Compound  Symmetry  Functional  Result
VCa2O4  I-42d, #122  r²SCAN+U  second-order elastic constant C11 110 GPa; second-order elastic constant C12 62.9 GPa; second-order elastic constant C13 57.6 GPa; second-order elastic constant C33 137 GPa; second-order elastic constant C44 39.5 GPa; second-order elastic constant C66 25.7 GPa
Y2MnNiAl4  Amm2  r²SCAN  mean net atomic charge of Y from Bader analysis 1.55 e; mean net atomic charge of Mn from Bader analysis -1.63 e; mean net atomic charge of Ni from Bader analysis -2.54 e; mean net atomic charge of Al from Bader analysis 0.27 e
C5H5N6NaO  P21/c, #14  r²SCAN+rVV10  conduction-band effective mass along b 7.1 m_e; effective electron mass at 2° to the c direction 7.9 m_e; effective mass of conduction electrons along a direction inclined 2° to the reciprocal lattice vector a* 49 m_e
C5H9NO2PbS  P21, #4  r²SCAN+rVV10  calculated Eg 3.43 eV